Simulation summary

SCAN gives Ca6SiGeO2 (Imm2, #44) (remark: doubtful: it includes the strain energy of another functional's geometry) an energy of mixing ΔE_mix (reference states: Ca3SiO and Ca3GeO, both in space group Imma) of -0.006 meV per atom.